Calculated properties

- OH-terminated amorphous SiO<sub>2</sub> (4.1 OH nm⁻²), reaction O-H* + Hf(OiPr)4 → O-Hf(OiPr)3* + iPrOH (Hf(OiPr)4 = tetraisopropoxohafnium) at a full inhibitor layer of bis(dimethylamino)dimethylsilane (bound by SiMe2(NMe2)2 + H* → SiC4H12N* + C2H7N; 2.1 per nm²), less one molecule per cell,, lateral cell area 1.45 nm², under 10 Pa of gas: transition-state theory on r²SCAN+rVV10 (remark: not checked against measurements; an unconfirmed saddle; one patch of a glass that a learned potential made; the reference layer relaxed to a lower form; the slab has a lower form; with estimated vibrations) base-10 logarithm of the reverse rate coefficient in s⁻¹ at 250 °C 6.0, log10 γ (γ = reaction probability per collision) at 250 °C -0.1
- hydroxylated monoclinic ZrO<sub>2</sub> (-111) surface with a bridging OH density of 4.5 nm⁻², reaction O-H* + HfI4 → O-HfI3* + HI, lateral cell area 1.33 nm², under 10 Pa of gas: transition-state theory on rev-vdW-DF2//r²SCAN+rVV10 (remark: this method missed its lab check on sticking probabilities; a lower path may exist; other bonds change too) base-10 logarithm of the reverse rate coefficient in s⁻¹ at 250 °C 11.0, log10 γ (γ = reaction probability per collision) at 250 °C 0.0